crystal; space group; theory; energy of formation [eV per atom]
Na3Sm2YS6; C2/m; r²SCAN; -2.12